When the (001) O₃Sr₂Zn surface (C2/c) (11.8 Å film) is calculated with optB88-vdW, the electron affinity is 2.63 eV.
When Ba2CaS3 (P-3m1) is calculated with DD-RSH-CAM, the calculated widest gap near the Fermi level is 3.716 eV and the calculated gap between filled and empty levels is 3.716 eV.
We ran PET-MAD-S 1.6 (machine-learned potential) on the (010) Ga₂SeTe₂ surface (Cc) (10.5 Å film) and found that its surface energy is 0.50 J/m².
When a neutral Rh-on-Sc antisite in Sc3RhPd2Ga3 (P-62m) (27-atom cell, from the pure elements) is calculated with SG4 (remark: doubtful: it includes the strain energy of another functional's geometry), the formation energy is 1.48 eV.
We ran PBEsol on a Pt-for-Ag substitution in Ag₄Au₄Pd (I4/mmm) (1 in 12) and found that its substitution energy is 0.23 eV.
When a neutral vacant As site (site 1 of 2) in As₄Ga₅N (Imm2) (30-atom cell) is calculated with HSE06, the density of states within about 0.4 eV of the Fermi level is 0.126 states/eV per atom.
When a neutral vacant Cd site in CdS₃SeZn₃ (P3m1) (32-atom cell) is calculated with N12-SX (remark: doubtful: the moment doesn't fit the electron count, so bands are partly filled on this k-mesh), the calculated widest gap near the Fermi level is 2.338 eV, the calculated gap between filled and empty levels is 0.000 eV, the net spin moment of the cell is 0.994 μB and the largest spin moment on one atom is 0.256 μB.
We ran HSE06 on the (101) surface of WPt5Cu4 (P4/mmm) (10.9 Å film) and found that its work function is 4.99 eV.
We ran HSE06 on Cu3AgBi2O6 (P21/c) and found that its formation energy is -0.61 eV per atom.
We ran LDA on the (110) RhSn₄ surface (Ccce) (8.3 Å film) (remark: doubtful: it includes the strain energy of another functional's geometry) and found that its surface energy is 0.93 J/m².
When Bi substituting for Ru in LaRuSbO6 (P312) (1 in 6) is calculated with vdW-DF2, the net spin moment of the cell is 11 μB and the largest spin moment on one atom is 1.621 μB.
When the (111) Ba₂H₆Mg surface (Fm3̄m) (9.2 Å film) is calculated with PBEsol, the electron affinity is 1.08 eV.
When the (110) Ag₃Au₈Ga₂ surface (Cmmm) (7.0 Å film) is calculated with HSE06 (remark: doubtful), the density of states within about 0.2 eV of the Fermi level is 0.215 states/eV per atom.
We ran PBEsol on a neutral S vacancy (3-fold site) in CaHf4S8 (R-3m) (26-atom cell) and found that its density of states within about 0.4 eV of the Fermi level is 0.435 states/eV per atom.
We ran PBEsol on a (100) slab of Ca₃Mg₂Zn₂ (about 11 Å thick (on the ordered crystal's own axes), with Cd for the outermost Mg) and found that its work function is 3.31 eV.
When CSbTi₂ (R3̄m) is calculated with r2SCAN+rVV10, the density of states within about 0.4 eV of the Fermi level is 0.782 states/eV per atom.
When B₂W₃ (P4/mbm) is calculated with r2SCAN, the calculated band gap is 0.00 eV.
We ran LDA on the (10-10) surface of MgScCu2 (P63/mmc) (11.4 Å film) (remark: doubtful: it includes the strain energy of another functional's geometry) and found that its surface energy is 1.76 J/m².
When the (100) GeOSc surface (P4/nmm) (7.4 Å film) is calculated with HSE06 (remark: doubtful: it includes the strain energy of another functional's geometry), the surface energy is 1.13 J/m².
We ran r2SCAN+rVV10 on the (101̄0) Nb surface (P6₃/mmc) (9.4 Å film) and found that its surface energy is 2.51 J/m². Measurements on Nb (Im-3m) find a mean surface energy of 2.1 J/m² (high temperature, printed temperature unit doubtful).
We ran Hartree-Fock on a Ge-for-P substitution in CaO₈P₂Ti (C2/m) (1 in 6) and found that its net spin moment of the cell is 1 μB and its largest spin moment on one atom is 0.866 μB.
When Hf3Cr3AsP2 (P-62m) is calculated with MGGAC, the density of states within about 0.4 eV of the Fermi level is 0.745 states/eV per atom.
When a Ge-for-Sb substitution in AlIn₄P₃Sb₂ (I4̄m2) (1 in 6) is calculated with HSE06 (remark: doubtful: it includes the strain energy of another functional's geometry), the substitution energy is 0.96 eV.
We ran HSE06 on Ni substituting for Co in CoPt4 (I4/mmm) (1 in 5) and found that its density of states within about 0.4 eV of the Fermi level is 0.628 states/eV per atom, its spin polarisation near the Fermi level is -19.89 %, its net spin moment of the cell is 15.19 μB and its largest spin moment on one atom is 2.392 μB.
When an In-for-Ge substitution (site 4 of 12) in Ge₃Si (R3m) (1 in 36) is calculated with PET-MAD-S 1.6 (machine-learned potential), the substitution energy is 0.56 eV.
We ran HISS on the (100) Co₄Ga₃Ta surface (I4/mmm) (8.2 Å film) and found that its magnetic moment is 0.64 μB per atom.
We ran r2SCAN on F₆RaRh (R3̄m) and found that its formation energy is -2.72 eV per atom.
When Bi₂Cd₈CsP₄Rb (C2/m) is calculated with PET-OMAD-S (machine-learned potential), the bulk modulus is 37 GPa.
We ran HSE06 on the (100) surface of LiFeCl4 (I-4) (5.6 Å film) and found that its calculated band gap is 3.78 eV.
We ran r2SCAN on the (100) surface of Ag4Al (I4/m) (9.5 Å film) and found that its surface energy is 1.18 J/m².
When a (101) slab of CaPt₅Y₄ (about 10 Å thick ({510} on the underlying cubic axes), with Pd for the outermost Pt) is calculated with PBEsol, the work function is 3.65 eV.
When the (001) CsS₂V surface (C2/c) (10.3 Å film) is calculated with r2SCAN, the magnetic moment is 0.38 μB per atom.